Compound, System, Theory, Remark, ¹⁷⁷Hf Fermi contact hyperfine interaction [MHz], Dipolar ¹⁷⁷Hf hyperfine coupling constant T (A∥ = a_iso + 2T) [MHz]
m-HfO2, "F_i–H_i pair, charge -1, spin 1/2, about C1 symmetry, nucleus: Hf with 7 O at 2.08 to 2.27 Å and 1 H at 2.42 Å, with the most spin", DD-PBE0 on HSE06 geometries, "hardly checked against measurements for such a metal; this charge is never the stable one; the orbital term is left out, and may be large; the isotropic part lacks core polarization", -17.1, 6.48